We ran r²SCAN with HSE06 band edges on Sb(Ge) in Hg₂Ge₂AsP₃ [C2] and found that its transition level above valence band (+1/0) is 0.49 eV and its transition level below conduction band (+1/0) is 0.00 eV.

We ran r²SCAN on the interchange of one Cu atom and one Ni atom in L10 CuNi [P4/mmm] (charge: 0) and found that its energy to exchange two nearby atoms is -0.31 eV.

When S on Ge's site in GeS2 [P42/nmc] is calculated with r²SCAN+rVV10 with HSE06 band edges, the emission width at 300 K (hole capture at charge -1) is 0.38 eV.

We ran r²SCAN with HSE06 band edges on Hᵢ in ZnMgSrF₆ [P-31c] (at the allowed chemical potentials that minimize its formation energy) and found that its formation energy with Fermi level in mid gap is 0.98 eV.

When neutral V(O) in Bi₂Ca₄O₉ [P-3c1] (12g position, fractional coordinates 0.04, 0.34, 0.91, O-rich chemical potential) is calculated with r²SCAN, the unrelaxed formation energy is 3.15 eV and the change of net moment is 0.0 μB.

When AuBaAs [P6₃/mmc] is calculated with r²SCAN+rVV10, the states at Fermi level with spin-orbit coupling is 0.04 per eV per atom.

When the (10-1) facet of silver phosphate (Ag₃PO₄) [C2/c] (terminated by half a plane of Ag over O) is calculated with r²SCAN, the mean surface energy is 0.48 J/m² and the mean tensile surface stress averaged over directions is 0.0 N/m.

When a (116)-oriented Ca₂Sr₂As₂O surface [I4/mmm] (terminated by half a plane of Sr₂O over As) is calculated with r²SCAN+rVV10, the outer atoms move out from slab middle (O) is -0.37 Å and the outer atoms move out from slab middle (Sr) is -0.20 Å.

When a random solid solution of AlSbP (P fraction 0.255) [F-43m] is calculated with HSE06, the calculated band gap is 1.64 eV.

When AmBr2F [Cm] is calculated with r²SCAN+rVV10, the volume is 25.3 Å³ per atom.

When N vacancy in gamma-Si3N4 [Fd-3m] is calculated with r²SCAN with HSE06 band edges, the transition level above valence band (+3/+2) is 1.08 eV, the transition level below conduction band (+3/+2) is 3.67 eV, the transition level above valence band (+2/+1) is 1.38 eV, the transition level below conduction band (+2/+1) is 3.37 eV, the transition level above valence band (+1/0) is 3.93 eV and the transition level below conduction band (+1/0) is 0.82 eV.

When N(O) in aluminum vanadate (AlVO₄) [P-1] (Wyckoff 2i, at 0.16 0.37 0.67 in direct coordinates) is calculated with r²SCAN with HSE06 band edges (remark: further charges may be stable), the emission width at 300 K (electron capture at charge 0) is 0.70 eV.

We ran r²SCAN on the (130) surface of Sc4C2As [Cmcm] (ending in As over Sc) and found that its outer atoms move out from slab middle (As) is 0.13 Å.

When a neutral C vacancy in YNi2B2C [I4/mmm] (C-rich) is calculated with r²SCAN, the unrelaxed formation energy is 1.03 eV and the change of net moment is 0.0 μB.

When Ta vacancy in ZnTa2O6 [P42/mnm] (in the growth that favours it most) is calculated with r²SCAN with HSE06 band edges, the formation energy with Fermi level in mid gap is 3.84 eV.

We ran r²SCAN+rVV10 on the (100) facet of zinc citrate dihydrate (C₁₂H₁₄O₁₆Zn₃) [P-1] (terminated by ZnO over H, from the bulk band edges) and found that its electron affinity is 1.95 eV.

We ran r²SCAN with HSE06 band edges on Hᵢ in Ga₂AuCuO₄ [P-6m2] and found that its zero phonon line (hole capture at charge 0) is 0.77 eV, its relaxation energy (hole capture at charge 0) is 0.34 eV, its emission peak if radiative (hole capture at charge 0) is 0.42 eV and its emission width at 300 K (hole capture at charge 0) is 0.34 eV.

When a (10-2)-oriented DyP₅ surface [P2₁/m] (terminated by half a plane of P over DyP₂, from the bulk band edges) is calculated with HSE06 (remark: 4f levels left out), the electron affinity is 5.34 eV.

When the (001) surface of Ba3MnSb2O9 [C2/c] (ending in half a plane of Mn over O) is calculated with r²SCAN+U, the outer atoms move out from slab middle (Mn) is -0.51 Å.

When a (110)-oriented ZnMn₃C surface [Pm-3m] (terminated by half a plane of Mn over MnZnC) is calculated with r²SCAN, the work function is 3.44 eV.

We ran r²SCAN+rVV10 on the (10-10) surface of Pr2Co2I [P63/mmc] (ending in half a plane of Pr over Co2I) and found that its outer atoms move out from slab middle (Pr) is -0.08 Å.

When Va(V) in bismuth vanadate (BiVO₄) [Pbcn] is calculated with HSE06, the transition level above valence band (+3/+2) is 0.42 eV, the transition level below conduction band (+3/+2) is 3.31 eV, the transition level above valence band (+2/+1) is 1.64 eV, the transition level below conduction band (+2/+1) is 2.10 eV, the transition level above valence band (+1/-1) is 1.80 eV and the transition level below conduction band (+1/-1) is 1.94 eV.

We ran r²SCAN on the (101) surface of Ag2PdF6 [P42/mnm] (ending in AgF over F) and found that its outer atoms move out from slab middle (F) is -0.25 Å and its outer atoms move out from slab middle (Ag) is -0.37 Å.

When B on Mg's site next to a vacancy of O in MgO [Fm-3m] is calculated with HSE06 (remark: B_Mg–v_O can rearrange into a lower defect), the binding energy (positive if they attract) (Fermi level at the valence band's top) is 0.48 eV, the binding energy (positive if they attract) (Fermi level at mid-gap) is 0.30 eV and the binding energy (positive if they attract) (between neutral defects) is 0.59 eV.

When a (100)-oriented ZnCu₂Pt surface [P4/mmm] (terminated by half a plane of CuZn over PtCu) is calculated with r²SCAN, the outer atoms move out from slab middle (Cu) is -0.25 Å and the outer atoms move out from slab middle (Zn) is -0.15 Å.

When a (010)-oriented Mg₄Te₃S surface [Pmn2₁] (terminated by Mg₂Te₂ over MgS, from the bulk band edges) is calculated with r²SCAN+rVV10, the electron affinity is 3.22 eV.

When a (100)-oriented GaAuCa surface [Pnma] (terminated by half a plane of Ca over Ga) is calculated with r²SCAN, the work function is 3.23 eV.

When Hᵢ in AgCaP [P-62m] (at the allowed chemical potentials that minimize its formation energy) is calculated with r²SCAN with HSE06 band edges, the formation energy with Fermi level at valence band top (charge +1) is 1.68 eV, the formation energy with Fermi level at valence band top (charge 0) is 1.83 eV and the formation energy with Fermi level at valence band top (charge -1) is 2.00 eV.

When V(S) in La₂SrS₂F₄ [I4/mmm] is calculated with DD-RSH-CAM (remark: further charges may be stable), the transition level above valence band (+2/+1) is 2.70 eV and the transition level below conduction band (+2/+1) is 0.84 eV.

When Se on Hg's site in Mg3HgSe4 [Pmn21] is calculated with r²SCAN+rVV10 with HSE06 band edges, the unpaired electrons (charge +2) is 0.00, the unpaired electrons (charge +1) is 1, the unpaired electrons (charge 0) is 0.00 and the unpaired electrons (charge -2) is 0.00.

We ran r²SCAN with HSE06 band edges on Mo(Sb) in Ba₄Sb₆O₁₉ [I23] and found that its emission width at 300 K (hole capture at charge 0) is 0.62 eV.

We ran r²SCAN+rVV10 with HSE06 band edges on dysprosium replacing indium in InAlTe₃ (indium aluminum telluride) [#9] (remark: 4f levels left out) and found that its transition level above valence band (0/-2) is 1.36 eV and its transition level below conduction band (0/-2) is 0.24 eV.